DFT results

Crystal	Functional	Shortest interfacial contact distance [Å]	Interface dipole potential [eV]
CaO(100) with a HoRh(100) overlayer, coincidence cell 2	r²SCAN+rVV10	2.25	2.42
LaSF(001) with a Pt(100) overlayer	r²SCAN+rVV10	2.39	1.09
SrZn2P2(0001) with a Hf5Te4(110) overlayer	r²SCAN+rVV10	2.70	-0.505
MgO(100) with an YSb(100) overlayer	r²SCAN+rVV10	2.26	1.06
MgO(100) with a TaTe4(100) overlayer	r²SCAN+rVV10	3.13	0.0584
c-BN(110) with a ScB2(10-11) overlayer	r²SCAN+rVV10	1.69	-1.13
Fm-3m Pd(111) on F-43m BeSe(111)A	r²SCAN+rVV10	2.29	1.03
MgO(100) with a Co2FeAl(111) overlayer, coincidence cell 2	r²SCAN+rVV10	1.98	1.55
NaAlF4(010) with a HoAs(100) overlayer	r²SCAN+rVV10	2.79	0.989
CaO(100) with a Ti2O3(11-20) overlayer	r²SCAN+rVV10	1.93	2.46
cubic CdS(110) with a Cr(110) overlayer	r²SCAN+rVV10	2.38	0.530
AlF3(0001) with a Nb2AlC(0001) overlayer	r²SCAN+rVV10	1.80	-2.07
hexagonal GaN(0001)B with a hexagonal Co(0001) overlayer, coincidence cell 2	r²SCAN+rVV10	1.97	-0.189
MgO(100) with a ZrTe2(0001) overlayer	r²SCAN+rVV10	3.31	0.236
CdF2(111) with a NbP(103) overlayer	r²SCAN+rVV10	2.08	0.220
MgTe(10-10) with a Ti(10-10) overlayer	r²SCAN+rVV10	2.67	-0.0224
tetragonal GeO2(100) with a hexagonal C(0001) overlayer	r²SCAN+rVV10	3.17	-1.51
InF3(0001) with a NbRu(110) overlayer	r²SCAN+rVV10	1.93	-0.881
CaS(100) with a ScGe2(021) overlayer	r²SCAN+rVV10	2.62	1.03
AlN(10-10) with a Li(110) overlayer	r²SCAN+rVV10	1.91	-0.585
BaSnF6(11-20) with a Mo2C(101) overlayer	r²SCAN+rVV10	2.12	0.191
Fm-3m MgO(100) on Fd-3m ZnCr2O4(100)	r²SCAN+rVV10	1.97	-1.27
Fm-3m NiSi2(111) on F-43m BAs(110)	r²SCAN+rVV10	2.01	-0.353
R-3m Bi(01-12) on Fm-3m BaSe(100)	r²SCAN+rVV10	3.81	0.568